Calculated properties

Compound & System & Theory & Remark & Result \\
\hline
Si & B$_{Si}$–Ge$_{Si}$ pair, charge -1, C3v symmetry, local vibrational mode: the highest of 2, 2-fold degenerate & PBEsol at r²SCAN's lattice & - & ω$_{harm}$ (64-site cell, 1 k-point) 635 cm-1 \\
(101) surface of α-cristobalite SiO$_2$ with 4.9 Q³ silanols/nm² & band of the O-H stretch of weakly hydrogen-bonded OH bonded to Si (3 modes per cell) at the reacting site before the step O-H* + Hf(OMe)4 → O-Hf(OMe)3* + MeOH, 1.6 nm² cell & rev-vdW-DF2 & such values missed their lab check in r2SCAN+rVV10 & intensity-weighted average harmonic wavenumber 3538 cm-1 \\
hydroxylated monoclinic HfO2(-111), with 2.3 terminal OH and 2.3 bridging OH per nm² & gain peak (mostly the symmetric C-H stretch of CH3 bonded to Si) in the infrared difference spectrum (after less before, reacting groups only, field normal to the surface, 20 cm-1 line width) of the step O-H* + SiMe3Cl → O-SiMe3* + HCl, 1.3 nm² cell & r²SCAN+rVV10 & such values missed their lab check in r2SCAN+rVV10; the product may have lower forms & harmonic frequency ω 3009 cm-1 \\
β-Si$_3$N$_4$(0001) with 6.0 NH$_2$/nm² and 6.0 NH/nm² & band of the rock of CH3 bonded to C (mixed with the C-C stretch of CH2 bonded to C and Si; skeletal bend at Si bonded to C, two Cl and N; the higher in wavenumber of 2 such; one mode per cell) at the reacting site after the step N-H* + Si(nPr)Cl3 → N-Si(nPr)Cl2* + HCl, 1.5 nm² cell & GGA-PBEsol & such values missed their lab check in r2SCAN+rVV10; the product may have lower forms & harmonic frequency ω 1067 cm-1 \\
AlN(10-10) passivated with one NH$_2$ group on every outermost Al and one H atom on every outermost N & band of the antisymmetric deformation of CH3 bonded to C (mixed with the antisymmetric deformation of CH3 bonded to N; scissor of CH2 bonded to C and N; 5 modes per cell) at the reacting site after the step N-H* + Hf(NEtMe)4 → N-Hf(NEtMe)3* + HNEtMe, 0.9 nm² cell & GGA-PBEsol & the product may have lower forms & intensity-weighted average harmonic wavenumber 1404 cm-1 \\